Pb solute at the Σ5(310)[001] STGB in fcc Cu, substituting on the most compressed Cu site, one solute atom per 0.81 nm² | DFT-r2SCAN (remark: this method missed its lab check) | segregation energy relative to a substitutional site in bulk Cu (negative = favorable segregation) -0.61 eV